| crystal | symmetry | system | method | remark | result |
|---|---|---|---|---|---|
| alpha-quartz O2Si | P3221 | Al–Al complex (Al_{Si}–Al_{Si}), charge -1, spin 1/2, about C1 symmetry, nucleus: Al with 4 O at 1.70 to 1.82 Å, part of the defect, 1.82 Å from the atom with the most spin | DFT-HSE06 | the isotropic part lacks core polarization | smallest-magnitude principal component of A(²⁷Al) -22.0 MHz; principal ²⁷Al hyperfine coupling of second-largest magnitude -25.5 MHz; largest-magnitude principal component of A(²⁷Al) -25.6 MHz |
| GaInO4Zn | P2/m | Si–Si complex (Si_{Ga}–Si_{Ga}), Ga and Zn ordered in rows, charge +2, Ci but nearly C2h symmetry, local vibrational mode: the 2nd highest of 8 | DFT-r2SCAN | its lab check passed, but had no case like this | Δω_harm (²⁸Si → ³⁰Si, both defect Si atoms) -12.7 cm-1 |
| bare Ru(0001) surface | - | (1,3-cyclohexadiene)(p-cymene)ruthenium adsorbed on a full inhibitor layer of aniline (bound by aniline → C6H6N* + ½ H2; 1.9 per nm²), less one molecule per cell,, 1.57 nm² cell, gas at 10 Pa | transition-state theory on rev-vdW-DF2//r2SCAN+rVV10 | not checked against measurements; crowded by its periodic images; with estimated vibrations | lg θeq for molecular adsorption at 250 °C, with no reactions considered 0.0 |
| beta-N4Si3 | P63/m | Pt atom occupying a Si lattice site, net spin 0 μB at charge -2 and 1 μB at charge -3 | DFT-r2SCAN | the spin is unsure; one vibration describes it poorly; such values missed their lab check | S (q = -2, from the q = -3 geometry) 35; effective phonon energy ħΩ in charge state -2, along the -2/-3 configuration coordinate 27 meV; S (q = -3, from the q = -2 geometry) 28; effective phonon energy ħΩ in charge state -3, along the -2/-3 configuration coordinate 38 meV; PL band width W(0 K) for electron capture by the -2 state 0.43 eV; FWHM at 0 K of the luminescence from hole capture by a centre of charge -3 0.43 eV |
| N adatom on Pt(111) | - | - | r2SCAN+rVV10 | this method missed its lab check on barriers; the program warned about an electronic state | adatom migration barrier for hopping in the most favorable direction 0.873 eV |
| amorphous oxide with a metal composition of In:Ga:Zn = 2:1:1 | - | O atom (bonded to 3 In; 3.27 Å from the defect) at interstitial H (charge -1; as H on metal; nearest metals In at 1.8 Å, Ga at 2.4 Å, In at 2.6 Å, In at 3.2 Å and Zn at 3.4 Å) | DFT-r2SCAN | such values missed their lab check; a learned potential made the glass; usually not the lowest form at this charge; includes a lasting rearrangement of the glass | C_Q (e²qQ/h) of ¹⁷O -4.34 MHz; ηQ 0.64 |
| a-HfO2 slab with 6.7 surface OH per nm² | - | reaction O-H* + HfCp(NMe2)3 → O-Hf(C5H5)(NMe2)2* + HNMe2 (HfCp(NMe2)3 = (cyclopentadienyl)tris(dimethylamido)hafnium) at a full inhibitor layer of methanesulfonic acid (bound by MeSO3H + OH* → CH3SO3* + H2O; 4.2 per nm²), 1.19 nm² cell | optB88-vdW//r2SCAN+rVV10 | not checked against measurements; a higher saddle may lie on the way; an unconfirmed saddle; one patch of a glass that a learned potential made | energy of the transition state with respect to the separated reactants 1.85 eV; transition-state energy relative to the adsorbed state 2.84 eV; transition-state energy difference between the inhibited and uninhibited surfaces (inhibited − uninhibited, each at its best site) 3.58 eV |
| free-standing (100) slab of antipolar orthorhombic (Pbca) ZrO2 with 6 cation layers | - | indexed on a 10.1 × 5.3 × 5.1 Å cell, 2×1 cell, bare | r2SCAN+rVV10 | not checked against measurements | cation-plane spacing d(1–2), numbered from the outermost plane, mean of top and bottom 2.391 angstrom; cation-plane spacing d(2–3), numbered from the outermost plane, mean of top and bottom 2.710 angstrom; cation-plane spacing d(3–4), numbered from the outermost plane, mean of top and bottom 2.330 angstrom |